DFT results

Within transition-state theory on r2SCAN+rVV10, the reaction HfCp(OMe)3 → C8H13HfO3* + H* (by C-H scission; HfCp(OMe)3 = (cyclopentadienyl)trimethoxohafnium) at a full inhibitor layer of acetylacetone (enol) (bound by Hacac → C5H7O2* + ½ H2; 2.5 per nm²) on clean Ru(0001) surface (1.57 nm² surface unit cell, gas-phase pressure of 10 Pa) (remark: not checked against measurements; assumes that the H is carried off; the inhibitors move aside, over an unknown barrier; with estimated vibrations) is found to have a common logarithm of the net per-site reaction rate in s⁻¹ at 150 °C, competition from other reactions ignored of -5.3, a common logarithm of the net per-site reaction rate in s⁻¹ at 250 °C, competition from other reactions ignored of -5.5 and a common logarithm of the net per-site reaction rate in s⁻¹ at 350 °C, competition from other reactions ignored of -5.6.
The reaction N-[C2H6ClSi]* + Ru(EtCp)2 → N-Ru(EtCp)* + [C2H6ClSi]EtCp (Ru(EtCp)2 = bis(ethylcyclopentadienyl)ruthenium) at a full inhibitor layer of dichlorodimethylsilane (bound by SiMe2Cl2 + H* → SiC2H6Cl* + HCl; 2.6 per nm²) on NH₂/NH-terminated amorphous Si₃N₄ (4.3 NH₂/nm², 4.3 NH/nm²) (1.16 nm² surface unit cell, gas-phase pressure of 10 Pa) was studied in transition-state theory on rev-vdW-DF2//r2SCAN+rVV10 (remark: not checked against measurements; from a constrained structure, not a true saddle; its edge-sharing tetrahedra may be unusually reactive; one patch of a glass that a learned potential made; the final products' energy is unknown; the slab has a lower form; with estimated vibrations), where its common logarithm of the net per-site reaction rate in s⁻¹ at 150 °C, competition from other reactions ignored equals -66.2, its common logarithm of the net per-site reaction rate in s⁻¹ at 250 °C, competition from other reactions ignored equals -53.8 and its common logarithm of the net per-site reaction rate in s⁻¹ at 350 °C, competition from other reactions ignored equals -45.4.
Within transition-state theory on optB88-vdW//r2SCAN+rVV10, the reaction O-[C4H12NSi]* + RuCp2 → O-Ru(C5H5)* + [C4H12NSi]C5H5 (RuCp2 = bis(cyclopentadienyl)ruthenium) at a full inhibitor layer of bis(dimethylamino)dimethylsilane (bound by SiMe2(NMe2)2 + H* → SiC4H12N* + C2H7N; 0.7 per nm²) on SiOCH model surface of methylated a-SiO₂ (2.8 Si-CH₃/nm², 1.4 OH/nm²) (1.45 nm² surface unit cell, gas-phase pressure of 10 Pa) (remark: not checked against measurements; a higher saddle may lie on the way; one patch of a glass that a learned potential made; the slab may have a lower form; with estimated vibrations) is found to have a common logarithm of the net per-site reaction rate in s⁻¹ at 150 °C, competition from other reactions ignored of -34.3, a common logarithm of the net per-site reaction rate in s⁻¹ at 250 °C, competition from other reactions ignored of -26.8 and a common logarithm of the net per-site reaction rate in s⁻¹ at 350 °C, competition from other reactions ignored of -22.4.
Within transition-state theory on optB88-vdW//r2SCAN+rVV10, the reaction O-[C3H9Si]* + AlMe3 → O-AlMe2* + [C3H9Si]Me (AlMe3 = trimethylaluminium) at a full inhibitor layer of (dimethylamino)trimethylsilane (bound by SiMe3(NMe2) + H* → SiC3H9* + C2H7N; 2.7 per nm²), less one molecule per cell, on amorphous Al₂O₃ with 7.2 OH/nm² (1.11 nm² surface unit cell, gas-phase pressure of 10 Pa) (remark: not checked against measurements; from a constrained structure, not a true saddle; one patch of a glass that a learned potential made; the slab has a lower form; with estimated vibrations) is found to have a common logarithm of the net per-site reaction rate in s⁻¹ at 150 °C, competition from other reactions ignored of -12.2, a common logarithm of the net per-site reaction rate in s⁻¹ at 250 °C, competition from other reactions ignored of -7.4 and a common logarithm of the net per-site reaction rate in s⁻¹ at 350 °C, competition from other reactions ignored of -4.3.